DFT results

When the entrance-channel complex of the gas-phase HN(CH$_{3}$)$_{2}$ + c-(NHSiH$_{2}$NHSiH$_{2}$) → CH$_{3}$N(CH$_{3}$)SiH$_{2}$NHSiH$_{2}$NH$_{2}$ reaction (singlet; second reactant: a molecular model of a silazane ring of two Si; surface modeled: silicon nitride) is calculated with ωB97M-V//ωB97X-D3(BJ) (remark: not checked against measurements; a structure keeps a stray imaginary mode), the ΔH_298 with respect to the isolated reactants is -32.8 kJ mol⁻¹. We ran transition-state theory with Eckart tunneling on ωB97M-V//ωB97X-D3(BJ) on the gas-phase formation of IrHCl2 and SiH3SiH2Cl from IrCl3 and Si2H6 via ligand exchange (remark: not checked against measurements; in ωB97M-V at 300 °C it's limited by collisions, so only an upper bound; overstated, as the saddle lies below the reactants; strong spin-orbit coupling is left out) and found that its log10 of the high-pressure-limit rate constant (cm³ molecule⁻¹ s⁻¹) at 100 °C is -9.5, its log10 of the high-pressure-limit rate constant (cm³ molecule⁻¹ s⁻¹) at 200 °C is -9.5, its log10 of the high-pressure-limit rate constant (cm³ molecule⁻¹ s⁻¹) at 300 °C is -9.4 and its log10 of the high-pressure-limit rate constant (cm³ molecule⁻¹ s⁻¹) at 400 °C is -9.4. When SiCl2N(CH3)2 adsorbed on Ru/Si-terminated CsCl-type RuSi(110) is calculated with r2SCAN+rVV10//rev-vdW-DF2 (remark: the same calculation in rev-vdW-DF2 missed its lab check), the formation energy, gas references CH$_{4}$, NH$_{3}$, SiH$_{4}$, HCl and H$_{2}$ is -1.91 eV. When O interstitial migration in Al$_{3}$Sc (Pm$\bar{3}$m) (under 1 bar of O2, as if the solution stayed dilute and no compound formed) is calculated with r2SCAN+rVV10 + harmonic transition-state theory on rescaled r2SCAN geometries and vibrations (remark: not checked against measurements; beyond the dilute limit, so only a formal value), the base-10 logarithm of the permeability in atoms per meter per second at 100 °C is 52.8, the base-10 logarithm of the permeability in atoms per meter per second at 400 °C is 37.4 and the base-10 logarithm of the permeability in atoms per meter per second at 800 °C is 30.2. When solid Ga(C9H22N3Si)(Me)2 (C9H22N3Si has SMILES [CH2-][Si](C)(C)C1N(C)CN(C)CN1C) (molecular crystal, space group P21/c, 4 formula units per primitive cell) is calculated with rev-vdW-DF2, the mean Ga-C bond length is 2.001 Å, the mean Ga-N bond length is 2.183 Å, the smallest intermolecular H–H separation is 2.19 Å, the shortest intermolecular d(C···H) is 2.82 Å, the shortest intermolecular d(N···H) is 2.76 Å and the shortest intermolecular d(Ga···C) is 4.02 Å. When CH$_{3}$CHCH adsorbed on the Al/Ni-terminated NiAl(110) surface is calculated with rev-vdW-DF2, the net atoms-in-molecules (AIM) charge of the adsorbate is -0.86 e, the adsorbate-induced work function change, one adsorbate per 0.94 nm² is -0.53 eV and the top harmonic vibrational frequency of the adsorbed species is 3003 cm^-1. When the reaction [C2H2N3]* + MoO2Cl2 → Cl* + [C2H2N3]MoO2Cl at a full inhibitor layer of 1,2,4-triazole (bound by triazole + NH2* → C2H2N3* + NH3; 3.4 per nm²) on amorphous Si$_{3}$N$_{4}$ with surface densities of 4.3 NH$_{2}$ and 4.3 NH per nm² (1.16 nm² cell, gas at 10 Pa) is calculated with transition-state theory on HSE06-D3(BJ)//r2SCAN+rVV10 (remark: not checked against measurements; an unconfirmed saddle; its edge-sharing tetrahedra may be unusually reactive; one patch of a glass that a learned potential made; the slab has a lower form; with estimated vibrations), the base-10 logarithm of the per-site net rate in s⁻¹ at 250 °C, assuming no competing reactions is -5.5, the base-10 logarithm of the per-site net rate in s⁻¹ at 400 °C, assuming no competing reactions is -4.4 and the base-10 logarithm of the per-site net rate in s⁻¹ at 550 °C, assuming no competing reactions is -3.7. When the splitting of Si(OSiH$_{3}$)$_{2}$F-OSiH$_{3}$ (model cluster for SiO$_{2}$) at its Si–O bond by the HF$_{2}$⁻ anion together with the NH$_{4}$⁺ cation in aqueous medium (3 further explicit waters, etchant at 1 mol/L, its parts already together, associative path) is calculated with ωB97M-V/C-PCM//B3LYP-D4 (remark: this method missed its lab check; the change with temperature is unreliable), the decadic logarithm of the Eyring–Polanyi rate per bond in s⁻¹ at 80 °C with the pre-formed etchant complex at 1 mol dm⁻³ is 2.2. We ran transition-state theory on r2SCAN-D4//PBE0-D3(BJ) on the gas-phase reaction Si(nPr)Cl3 + H2O → Si(nPr)Cl2(OH) + HCl (remark: not checked against measurements; the barrier from the reactants' complex may be much higher) and found that its log10(k$_{obs}$/s⁻¹) under pseudo-first-order conditions, 100 Pa co-reactant, 200 °C is -5.7, its log10(k$_{obs}$/s⁻¹) under pseudo-first-order conditions, 100 Pa co-reactant, 300 °C is -4.4 and its log10(k$_{obs}$/s⁻¹) under pseudo-first-order conditions, 100 Pa co-reactant, 400 °C is -3.4. When an O atom (bonded to 1 In and 2 Ga; 3.15 Å from the defect) at an O vacancy holding two H (charge +2; as one H on metal and a hydroxyl; the missing O was bonded to 1 In, 1 Ga and 1 Zn; nearest metals Ga at 1.8 Å, In at 2.1 Å, Zn at 2.6 Å, Ga at 3.1 Å and Zn at 3.8 Å) in amorphous InGaZnO4 of low density (4.75 g/cm³) is calculated with DFT-r2SCAN (remark: such values missed their lab check; a learned potential made the glass), the ¹⁷O C_Q is 3.64 MHz and the EFG asymmetry parameter η is 0.72. We ran LC-ωPBE-D3(BJ)/SMD//B3LYP-D4 on the aqueous cleavage of the Hf-O bond of Hf(OH)3-OAl(OH)2(H2O) (a cluster model of doped or mixed HfO2) by H3PO4 (3 further explicit waters, etchant at 1 mol/L, a path on which the metal first binds the new group) (remark: this method missed its lab check; the change with temperature is unreliable; the metal has fewer neighbors than in many solids, so may react far more easily than its film; the metal may hold too few waters; ωB97M-V's barriers on metals are below measured ones; forms with a further bridge, which can be much lower, were left out) and found that its log10(k$_{Eyring}$/s⁻¹) per bond at 80 °C with 1 mol/L etchant is 3.6 and its log10(k$_{Eyring}$/s⁻¹) per bond at 160 °C with 1 mol/L etchant is 5.2. When a surface Co atom (bonded to 7 Si, and to Cl of the adsorbate; 0.5 Å below the adsorbate-free surface's top heavy atom) beside reacted SiH2Cl2 (split into ClH2Si (on Co and Si) and Cl (on Co and Si)) on clean CoSi$_{2}$(111) surface with Si–Co–Si trilayer termination (coverage 0.91 per nm²) is calculated with PBEsol ΔSCF on r2SCAN+rVV10 geometries (remark: its lab check passed, but had no case like this; its calibration, in a metal, may not carry over; other products may be lower), the Co 2p3/2 core-level binding energy (CLBE, Fermi-level reference, aligned to one measured peak) is 778.31 eV. When the reaction O-MoOCl3* + H2O → O-MoOCl2(OH)* + HCl (co-reactant's ligand exchange; following O-H* + MoOCl4 → O-MoOCl3* + HCl; the grafted Mo is bonded to one O of the surface) on hydroxylated (101) surface of α-cristobalite SiO$_{2}$, 4.9 OH nm⁻², all single silanols (1.63 nm² cell) is calculated with r2SCAN+rVV10 (remark: this method missed its lab check on barriers), the barrier height referenced to the adsorbed state is 0.64 eV, the TS energy vs. separated reactants is -0.32 eV, the energy barrier of the reverse surface reaction, from adsorbed products is 0.01 eV and the overall barrier height, largest energy difference between any state and a later, higher one, counting desorption is 1.22 eV. When the gas-phase dissociation RhCp(chd) → Rh(chd) + Cp (chd: 1,3-cyclohexadiene) is calculated with PBE0-D3(BJ)//ωB97X-D3(BJ) (remark: not checked against measurements), the dissociation energy at 0 K is 4.46 eV. We ran r2SCAN+rVV10 on hydroxylated monoclinic ZrO$_{2}$($\bar{1}$11) with 2.3 terminal OH, 2.3 bridging OH and 2.3 H$_{2}$O per nm², with HF adsorbed (coverage 0.75 per nm², intact) (remark: at best metastable, as a reacted form is lower in r2SCAN+rVV10) and found that its surface preparation energy (distortion to the adsorption geometry) is 0.17 eV, its molecular deformation energy on adsorption is 0.16 eV, its interaction energy (E$_{int}$) of the distorted fragments, adsorbate and surface is -1.16 eV, its nonlocal vdW term of the adsorption energy is -0.07 eV, its ΔE$_{ZPE}$ on adsorption is 0.07 eV and its top harmonic vibrational wavenumber of the adsorbate is 2565 cm^-1. When the reaction Si-CH3 + H2O → Si-OH + CH4 of one molecule with one Si-CH3 bond in porous OSG low-k dielectric (SiCOH) with Si:CH3 = 3:2 (represented by Si$_{27}$C$_{18}$O$_{45}$H$_{54}$) (at one 1.84 Å bond picked as typical, with the attacked Si bonded to 3 O and 1 C, and the leaving C to 3 H and 1 Si at angles of 110°, 111° and 111° to the bond) is calculated with r2SCAN+rVV10 (remark: barely checked against measurements; the glass is a bond-switching model; probably about 0.2 eV too low, to judge by coupled cluster on molecules), the transition-state energy relative to the gas-phase molecule and pristine glass is 1.82 eV and the activation energy relative to the molecule's lowest-energy state next to the bond is 2.30 eV.